First-principles data

We ran r2SCAN+rVV10 on Na/Sc co-doped zinc-blende ZnO (4.17% Na and 4.17% Sc, as fractions of cation sites) (cell and ions relaxed to zero stress, single Zn44Na2Sc2O48 SQS cell) and found that its volume per cation site is 23.80 Å³.

We ran HSE06 on r2SCAN geometries on SiGe (F-43m) with 6.25% of the Ge atoms replaced by B (1.5×10²¹ cm⁻³) (ordered-alloy model without spin-orbit coupling, periodic arrangement of neutral dopant atoms, undoped bulk r2SCAN cell dimensions) (remark: this method missed its lab check) and found that its calculated change in the band gap on doping (between the host-like band edges) is -0.067 eV.

When α-ThSi2-type strontium disilicide (r2SCAN lattice parameters and atomic positions) is calculated with DFT-PBEsol, the mean Fermi velocity is 6.26 ×10⁵ m/s.

When the reaction [Si(C3H3O4)(OH)3] + C3H4O4 ⇌ [Si(C3H2O4)(C3H3O4)(OH)(H2O)2] in aqueous solution (ligand, in any protonation state: malonate) is calculated with r2SCAN-D4/SMD//B3LYP-D4 with no outer waters (remark: not checked against measurements, and ωB97M-V/SMD's mean absolute error on binding constants is 8.1 log units), the log10 of the equilibrium constant at 25 °C is -8.7.

When the reaction Si-O + H2 → Si-H + H-O of one molecule with one Si-O bond in Si22C22O33H66 supercell representing low-k OSG (SiCOH) with one terminal methyl per Si (attack on Si bonded to 2 O and 2 C, cleaving one typical 1.64 Å bond to O that bridges 2 Si at 149°) is calculated with r2SCAN on r2SCAN+rVV10 geometries (remark: the same calculation in r2SCAN+rVV10 missed its lab check on reaction energies; the glass is a bond-switching model), the reaction energy (from the free gas and the empty glass, negative if favourable) is 1.26 eV.

We ran ωB97X-D3(BJ) on the vapor-phase ligand metathesis of Al(CH3)2Cl with BH3 giving AlH(CH3)Cl and BH2CH3 and found that its Al-C distance (reacting bond in the first reactant) is 1.94 Å, its Al-C Mayer bond order (reacting bond in the first reactant) is 1.10, its Hirshfeld charge on the Al in the first reactant is 0.58 e, its B-H distance (reacting bond in the second reactant) is 1.20 Å, its B-H Mayer bond order (reacting bond in the second reactant) is 0.98 and its Hirshfeld charge on the B in the second reactant is 0.18 e.

We ran DD-RSH-CAM on the La_W defect in tungsten(VI) oxide (WO3) (P2_1/c, monoclinic) (remark: this charge state isn't settled) and found that its distance from the La atom to its nearest neighbour, O (charge +3) is 2.20 Å, its displacement of the La atom from the lattice site (charge +3) is 0.36 Å, its distance from the La atom to its nearest neighbour, O (charge +1) is 2.29 Å, its displacement of the La atom from the lattice site (charge +1) is 0.73 Å, its distance from the La atom to its nearest neighbour, O (charge -1) is 2.23 Å and its displacement of the La atom from the lattice site (charge -1) is 0.49 Å.

We ran PBE0-D3(BJ)/SMD//B3LYP-D4 with no outer waters on the aqueous-phase conversion of [Ru(H2O)6]³⁺ to [Ru(C6H5O3)(H2O)4]²⁺ by uptake of C6H5O3⁻ and loss of 2 H2O (ligand, in any protonation state: maltolate) (remark: the same calculation in ωB97M-V/SMD missed its lab check; the method's mean absolute error on like measurements is 8.8 log units) and found that its log10 of the binding constant at 25 °C is 31.2.

We ran ωB97X-D3(BJ) on gaseous Ir(CO)(CNMe)⁺ (singlet, cation of: carbonyl(methyl isocyanide)iridium) (remark: a ground state's spin is unsure; the ion may have a lower form) and found that its Hirshfeld charge on the Ir atom is 0.44 e, its Hirshfeld charge on the carbonyl ligand is 0.16 e and its Hirshfeld charge on the methyl isocyanide ligand is 0.40 e.

We ran r2SCAN + T-matrix and Boltzmann transport on Er on In's site in zinc-blende InP (F-43m) (neutral, 1e20 defects/cm³) (remark: this method missed its lab check) and found that its mean phonon-defect scattering rate from the force-constant change alone (0.5 THz) is 0.085 ns⁻¹, its mean phonon-defect scattering rate from the force-constant change alone (1 THz) is 2.1 ns⁻¹, its mean phonon-defect scattering rate from the force-constant change alone (1.5 THz) is 26 ns⁻¹, its mean phonon-defect scattering rate from the force-constant change alone (2 THz) is 33 ns⁻¹ and its mean phonon-defect scattering rate from the force-constant change alone (3 THz) is 9.8 ns⁻¹.

When wurtzite AlN with Zn on 8.33% of the cation sites and Si on 8.33% of the cation sites ((0001) film at -2% biaxial strain, one quasi-random Al40Zn4Si4N48 cell, single domain) is calculated with DFT (LDA) (remark: not checked against measurements), the piezoelectric constant e33 is 1.19 C/m², the piezoelectric constant e31 is -0.76 C/m², the piezoelectric constant e15 is -0.50 C/m² and the piezoelectric constant e31,f of a clamped film is -1.09 C/m².

We ran hybrid DFT (HSE06) on B_C–Si_C in carbon (C) (Fd-3m, cubic) (most stable geometry for each charge state) and found that its lowest principal value of the elastic dipole (positive if it expands the crystal) (charge +1, Fermi level at the valence band top) is 16.9 eV, its middle principal value of the elastic dipole (positive if it expands the crystal) (charge +1, Fermi level at the valence band top) is 35.2 eV and its highest principal value of the elastic dipole (positive if it expands the crystal) (charge +1, Fermi level at the valence band top) is 35.2 eV.